{"formula": "Sc3GaB", "sg": "Pm-3m, No. 221", "xc": "PBEsol", "K0 [GPa]": 82}
{"formula": "YMgSi2O5N", "sg": "C2, No. 5", "xc": "r2SCAN", "K0 [GPa]": 150}